Simulation summary

Q: What does r²SCAN give for SnK2F6 (Fm-3m) (non-spin-polarized)?
A: The mean atomic volume is 16.6 Å3/atom.

Q: What does GGA-PBE give for LiTlS2 (I-42d)?
A: The crystal density is 4.68 g cm⁻³, the energy above the lowest-energy combination of other phases is 4 meV/atom and the cohesion energy is 3.07 eV/atom.

Task: estimate the r²SCAN result for CdBeS2 (F-43m).
Answer: heat of formation -0.86 eV/atom

Q: What does DFT (HSE06) give for MnB2O4 (I-4) (start: HSE06)?
A: The E_g (HSE06 starting point for G₀W₀) is 5.85 eV.